r2SCAN + spin-orbit coupling gives C11H22N2S4 (space group P2_1, #4) a valence spin splitting of 3 meV and a conduction spin splitting of 0.00 meV.

r2SCAN + spin-orbit coupling predicts that Sr2PdUO6 (space group C2/m, #12) has a valence spin splitting of 0.00 meV, a valence spin splitting coefficient α of 0.00 eV Å, a conduction spin splitting of 0.00 meV and a conduction spin splitting coefficient α of 0.00 eV Å.

r2SCAN + spin-orbit coupling predicts that SrPtTeO6 (space group P312, #149) has a valence spin splitting of 150 meV and a conduction spin splitting of 93 meV.

r2SCAN + spin-orbit coupling predicts that BaAgZrF7 (space group Pnma, #62) has a valence spin splitting of 0.00 meV, a valence spin splitting coefficient α of 0.00 eV Å, a conduction spin splitting of 0.00 meV and a conduction spin splitting coefficient α of 0.00 eV Å.

r2SCAN + spin-orbit coupling predicts that Cs2AsS5 (space group P-1, #2) has a valence spin splitting of 0.00 meV, a valence spin splitting coefficient α of 0.00 eV Å, a conduction spin splitting of 0.00 meV and a conduction spin splitting coefficient α of 0.00 eV Å.

r2SCAN + spin-orbit coupling predicts that Ca6SnO8 (space group Fm-3m) has a valence spin splitting of 0.00 meV, a valence spin splitting coefficient α of 0.00 eV Å, a conduction spin splitting of 0.00 meV and a conduction spin splitting coefficient α of 0.00 eV Å.

r2SCAN + spin-orbit coupling predicts that AcReO4F2 (space group P1, #1) has a valence spin splitting of 150 meV, a conduction spin splitting of 44 meV and a conduction spin splitting coefficient α of 0.23 eV Å.

r2SCAN + spin-orbit coupling predicts that InNbO4 (space group Pnc2, #30) has a valence spin splitting of 6 meV and a conduction spin splitting of 64 meV.

r2SCAN + spin-orbit coupling gives Cs4K2BiP (space group P-6m2, #187) a valence spin splitting of 19 meV, a valence spin splitting coefficient α of 0.22 eV Å and a conduction spin splitting of 0.00 meV.

r2SCAN + spin-orbit coupling gives C17H12O4 (space group P-1, #2) a valence spin splitting of 0.00 meV, a valence spin splitting coefficient α of 0.00 eV Å, a conduction spin splitting of 0.00 meV and a conduction spin splitting coefficient α of 0.00 eV Å.

r2SCAN + spin-orbit coupling predicts that BaBS3 (space group P1) has a valence spin splitting of 0.00 meV and a conduction spin splitting of 0.00 meV.

r2SCAN + spin-orbit coupling predicts that CoSbP (space group Pbca, #61) has a valence spin splitting of 0.00 meV, a valence spin splitting coefficient α of 0.00 eV Å, a conduction spin splitting of 0.00 meV and a conduction spin splitting coefficient α of 0.00 eV Å.

r2SCAN + spin-orbit coupling gives Al(TeO3)F (space group P2_1/c, #14) a valence spin splitting of 0.00 meV, a valence spin splitting coefficient α of 0.00 eV Å, a conduction spin splitting of 0.00 meV and a conduction spin splitting coefficient α of 0.00 eV Å.

r2SCAN + spin-orbit coupling gives KLiMgS2 (space group I-4m2, #119) a valence spin splitting of 14 meV and a conduction spin splitting of 0.00 meV.

r2SCAN + spin-orbit coupling predicts that KBa4As3O (space group I4/mcm) has a valence spin splitting of 0.00 meV, a valence spin splitting coefficient α of 0.00 eV Å, a conduction spin splitting of 0.00 meV and a conduction spin splitting coefficient α of 0.00 eV Å.

r2SCAN + spin-orbit coupling gives Fr2Li2HfTe4 (space group C222, #21) a valence spin splitting of 4 meV, a valence spin splitting coefficient α of 0.13 eV Å, a conduction spin splitting of 7 meV and a conduction spin splitting coefficient α of 0.11 eV Å.

r2SCAN + spin-orbit coupling predicts that CsLi2Cd2F7 (space group Imm2, #44) has a valence spin splitting of 0.00 meV and a conduction spin splitting of 0.00 meV.

r2SCAN + spin-orbit coupling gives C24H16Cl4Cu2FeN8 (space group P-1, #2) a valence spin splitting of 0.00 meV, a valence spin splitting coefficient α of 0.00 eV Å, a conduction spin splitting of 0.00 meV and a conduction spin splitting coefficient α of 0.00 eV Å.

r2SCAN + spin-orbit coupling predicts that Al2Te3 (space group Cc) has a valence spin splitting of 7 meV, a valence spin splitting coefficient α of 0.17 eV Å, a conduction spin splitting of 0.00 meV and a conduction spin splitting coefficient α of 0.23 eV Å.

r2SCAN + spin-orbit coupling predicts that Ba3NI3 (space group C2/m, #12) has a valence spin splitting of 0.00 meV, a valence spin splitting coefficient α of 0.00 eV Å, a conduction spin splitting of 0.00 meV and a conduction spin splitting coefficient α of 0.00 eV Å.

r2SCAN + spin-orbit coupling gives C5H4O4 (space group Cmcm, #63) a valence spin splitting of 0.00 meV, a valence spin splitting coefficient α of 0.00 eV Å, a conduction spin splitting of 0.00 meV and a conduction spin splitting coefficient α of 0.00 eV Å.

r2SCAN + spin-orbit coupling gives LaBiO2Cl2 (space group P4mm, #99) a valence spin splitting of 11 meV, a valence spin splitting coefficient α of 0.21 eV Å, a conduction spin splitting of 140 meV and a conduction spin splitting coefficient α of 1.2 eV Å.

r2SCAN + spin-orbit coupling predicts that triclinic (NH4)2Mo4O13 has a valence spin splitting of 0.00 meV, a valence spin splitting coefficient α of 0.00 eV Å, a conduction spin splitting of 0.00 meV and a conduction spin splitting coefficient α of 0.00 eV Å.

r2SCAN + spin-orbit coupling gives Cu2TiS3 (space group C2/m, #12) a valence spin splitting of 0.00 meV, a valence spin splitting coefficient α of 0.00 eV Å, a conduction spin splitting of 0.00 meV and a conduction spin splitting coefficient α of 0.00 eV Å.